## Cd2K2O6Po in C2/m
HSE results
calculated minimum vertical gap between the valence and conduction bands: 2.48 eV
calculated SOC-corrected band gap: 2.49 eV
calculated spin-orbit-corrected direct band-gap energy: 2.51 eV